According to CCSD(T)//ωB97X-D3(BJ), the gas-phase dissociative electron attachment e⁻ + CHF2CF2CHF2 → CHF2CFCHF2 + F⁻ (parent molecule: 1,1,2,2,3,3-hexafluoropropane) (remark: not checked against measurements) has a thermochemical reaction threshold ΔE(0 K) of 1.71 eV.

According to r2SCAN on HSE06 geometries, the vacancy-carbon pair (VO–CO) in β-gallium(III) oxide [C2/m] (charge -1, spin 1/2, on the O site with 3 Ga at a mean 1.91 Å and the O site with 4 Ga at a mean 2.01 Å, about Cs symmetry, nucleus: O with 4 Ga at 1.89 to 2.06 Å, 1.89 Å from the atom with the most spin) (remark: this charge is never the stable one; in a test radical the isotropic part was over 25% off the all-electron value) has an isotropic part of the ¹⁷O hyperfine tensor of -45.5 MHz and an axial component of the ¹⁷O hyperfine tensor, (A∥ − A_iso)/2 of -8.87 MHz.

According to RPBE + harmonic transition-state theory on rescaled r2SCAN geometries and vibrations, nitrogen hopping between interstitial positions in V2AlC (vanadium aluminum carbide) [P63/mmc] (along [001], the slowest diffusion direction) (remark: not checked against measurements; one saddle of the network is mostly a move of host atoms, with an assumed prefactor; most of the impurity would be trapped at vacancies, so a measured diffusivity would be lower) has a log10 of the diffusion coefficient in m²/s at 100 °C of -53.6, a log10 of the diffusion coefficient in m²/s at 400 °C of -32.1, a log10 of the diffusion coefficient in m²/s at 800 °C of -22.1, a diffusion activation energy Q (from the slope of the Arrhenius plot at 400 °C) of 3.57 eV and a log10 D0 (D0 in m²/s, T = 400 °C) of -5.3.

According to r2SCAN+rVV10, the band of the Ru-O stretch of O bonded to three Ru and Si (one mode per cell) at the reacting site after the step SiMe3(NMe2) → SiMe3* + NMe2* on Ru(0001), with a quarter layer of O in hcp hollows (2×2) (1.0 nm² cell) (remark: the product may have lower forms) has a mean bond length ⟨r⟩ of the stretching bonds of 2.170 Å, an interatomic force constant along the bond axis, from the Cartesian Hessian of 3.0 eV/Å² and a band composition (share of the assigned motion) of 68 %.

At the RPBE on r2SCAN geometries level, the osmium interstitial (Os(i)) in Ti2AlN [P63/mmc] (remark: not checked against measurements) shows a solution energy of Os relative to bulk Os of 1.89 eV.

According to r2SCAN ΔSCF on r2SCAN+rVV10 geometries, a C atom (bonded to 3 H and N; one of 4 alike) of intact adsorbed SiH2(NMe2)2 on pristine Mo(110) (θ = 0.89 nm⁻²) (remark: its lab check passed, but had no case like this) has a C 1s binding energy (referenced to the Fermi level, calibrated to one measured line) of 285.81 eV.

According to LC-ωPBE-D3(BJ)/SMD//B3LYP-D4, the breaking of the Ta-O bond in a cluster model of Ta2O5, TaO(OH)2-OTaO(OH)2, on reaction with H2PO4⁻ in the aqueous phase (with 3 extra explicit water molecules and 1 M etchant, route where the new group first attaches to the metal) (remark: this method missed its lab check; the change with temperature is unreliable; the metal has fewer neighbors than in many solids, so may react far more easily than its film; the metal may hold too few waters; ωB97M-V's barriers on metals are below measured ones; forms with a further bridge, which can be much lower, were left out) has a common logarithm of the transition-state theory (TST) rate per bond per second in 1 molar etchant at 80 °C of 4.1.

According to r2SCAN + T-matrix and Boltzmann transport, a titanium atom occupying a boron lattice site (TiB) in c-boron arsenide (defect charge -1, 2S = 2, off-center Ti (vacancy-interstitial-like geometry), n_def = 1×10²⁰ cm⁻³, phonon-carrier scattering not included) (remark: this method missed its lab check on dopants that give free carriers; leaves out scattering by the defect's spin or reorientation) has a mean phonon-defect scattering rate τ⁻¹ at a frequency of 1.5 THz of 1.1 ns⁻¹, a mean phonon-defect scattering rate τ⁻¹ at a frequency of 2 THz of 4.7 ns⁻¹, a mean phonon-defect scattering rate τ⁻¹ at a frequency of 3 THz of 110 ns⁻¹, a mean phonon-defect scattering rate τ⁻¹ at a frequency of 4 THz of 110 ns⁻¹, a mean phonon-defect scattering rate τ⁻¹ at a frequency of 6 THz of 150 ns⁻¹ and a mean phonon-defect scattering rate τ⁻¹ at a frequency of 8 THz of 120 ns⁻¹.

According to LAK on r2SCAN geometries, silicon-doped InSb (F-43m) with a dopant concentration of 9.0×10²⁰ atoms/cm³ (6.25% of the indium replaced) (neutral dopants in a periodic supercell, lattice constants fixed at the undoped r2SCAN+rVV10 values, without SOC) (remark: the same calculation in HSE06 missed its lab check) has a calculated change in Eg on adding as many electrons to the undoped host in jellium of -0.010 eV.

At the HSE06 ΔSCF on r2SCAN geometries level, the tin-magnesium pair (SnIn–MgIn) in zinc-blende indium phosphide [F-43m] (charge 0, atom: P with 1 Sn at 2.50 Å, 1 Mg at 2.55 Å and 2 In at 2.58 Å, 2.5 Å from the defect) (remark: such values missed their lab check, which had only other elements; one k-point can split like atoms by about 0.3 eV) shows a binding-energy shift of the P 2p photoemission peak from its position in the defect-free material of 0.04 eV.

According to ωB97M-V/SMD//B3LYP-D4, the aqueous cleavage of the Si-O bond of Si(OSiH3)2(CH3)-OSiH3 (a cluster model of a low-k organosilicate) by water (helped by F⁻) (1 M etchant, 3 more waters treated explicitly, associative channel) (remark: this method missed its lab check) has an Eel(INT1, adduct) − Eel(separated reactants) of -8.6 kJ/mol, a second-step (2 H transfers) transition-state electronic energy relative to the reactants at infinite separation of 22.1 kJ/mol, an electronic energy of the second intermediate (adduct) relative to the isolated reactants of 3.0 kJ/mol and a relative electronic energy of TS3 (Si–O scission with H transfer, separated reactants = 0) of 7.1 kJ/mol.

At the RPBE ΔSCF on r2SCAN+rVV10 geometries level, a surface Ni atom (bonded to 9 Ni, and to Cl of the adsorbate; level with the adsorbate-free surface's top heavy atom; one of 3 alike) beside reacted MoO2Cl2 (split into ClMoO2 (on Ni) and Cl (on Ni)) on pristine Ni(111) (θ = 1.20 nm⁻²) (remark: its lab check passed, but had no case like this; other products may be lower; about the mean of a spin-split line) shows a nickel 2p3/2 core-electron binding energy shift (ΔCEBE) from the same level in the substrate of -0.23 eV.